Calculated properties

[RPBE//rev-vdW-DF2] single I atom on CoSi(100) (Co/Si termination) with 3.4 preadsorbed CO per nm², simulation cell of 1.17 nm² in the surface plane (remark: the same calculation in rev-vdW-DF2 missed its lab check on clean surfaces): E_ads (negative if bound) = -2.18 eV, adsorption energy difference from the bare surface (positive if weaker) = 0.01 eV
[r²SCAN+rVV10//rev-vdW-DF2] H₂O on Cl-precovered Mo(321) (7.2 Cl/nm²), simulation cell of 1.11 nm² in the surface plane (remark: the same calculation in rev-vdW-DF2 missed its lab check on clean surfaces): E_ads (negative if bound) = -0.87 eV, adsorption energy difference from the bare surface (positive if weaker) = 0.11 eV
[ωB97M-V//r²SCAN+rVV10] adsorbed W(CO)₆ on Si(111):Cl with every surface Si site bearing one Cl, coverage 0.87 × 10¹⁴ cm⁻², molecular state (remark: not checked against measurements): adsorption energy E_ads (negative = exothermic) = -0.36 eV
[RPBE//rev-vdW-DF2] CH₃C(CH₂)OH on Al/Ru-terminated RuAl(110) (remark: the same calculation in rev-vdW-DF2 missed its lab check): E_ads (negative if bound) = -0.26 eV, reaction energy to form it from the gases CH₄, H₂O and H₂ = 3.46 eV
[optB88-vdW//rev-vdW-DF2] CF₄ on Rh(100) (remark: the same calculation in rev-vdW-DF2 missed its lab check): E_ads (negative if bound) = -0.22 eV, reaction energy to form it from the gases HF, CH₄ and H₂ = 2.24 eV
[r²SCAN+rVV10//rev-vdW-DF2] SiH(CH₃)₃/Ir(111) with 3.1 acac nm⁻² preadsorbed, 1.61 nm² cell, acac: acetylacetonate (remark: the same calculation in rev-vdW-DF2 missed its lab check on clean surfaces; the layer has a lower arrangement that the search missed; the search may have missed a lower arrangement of the layer): E_ads (negative if bound) = -0.40 eV
[ωB97M-V//r²SCAN+rVV10] Si(OEt)4 adsorbed on fluorinated rutile TiO2(110), with 5.2 terminal F and 5.2 bridging F per nm², coverage 0.87 × 10¹⁴ cm⁻², molecular state (remark: not checked against measurements; depends on the slab's thickness; the surface is metastable, as it has a lower form; a bond of the surface opens): adsorption energy E_ads (negative = exothermic) = -1.79 eV
[RPBE//rev-vdW-DF2] Si2Cl6 adsorbed on Si-terminated IrSi(011) (axes b < a < c) precovered with 3.8 PF3 per nm², 1.57 nm² cell (remark: the same calculation in rev-vdW-DF2 missed its lab check on clean surfaces): E_ads (negative if bound) = 0.40 eV, adsorption energy difference from the bare surface (positive if weaker) = 0.00 eV
[RPBE//rev-vdW-DF2] RhCl(CO)2 adsorbed on Si-terminated MnP-type RhSi(011) (axes b < a < c) precovered with 3.8 N(CH3)2 per nm², simulation cell of 1.58 nm² in the surface plane (remark: the same calculation in rev-vdW-DF2 missed its lab check on clean surfaces): E_ads (negative if bound) = -0.86 eV
[r²SCAN+rVV10] acetic acid adsorbed on AlN(10-10), with one F on each top Al and one H on each top N, coverage 1.08 per nm², intact (remark: not checked against measurements): adsorption energy E_ads (negative = exothermic) = -0.91 eV
[rev-vdW-DF2//r²SCAN+rVV10] benzotriazole adsorbed on bare monoclinic HfO2(-111), coverage 0.76 × 10¹⁴ cm⁻², molecular state (remark: at best metastable, as a reacted form is lower in r2SCAN+rVV10): adsorption energy E_ads (negative = exothermic) = -1.56 eV
[RPBE//rev-vdW-DF2] SiH₂Cl₂ on the Si-terminated (111) facet of TiSi₂ (C54 structure) after preadsorption of 10.3 CH₃ per nm², simulation cell of 1.36 nm² in the surface plane (remark: the same calculation in rev-vdW-DF2 missed its lab check on clean surfaces; the surface itself rearranges; the layer rearranges into a lower form than its reference; an adsorbed state may be short-lived; the layer has a lower arrangement that the search missed; may include a further rebuilding of the surface): E_ads (negative if bound) = 0.16 eV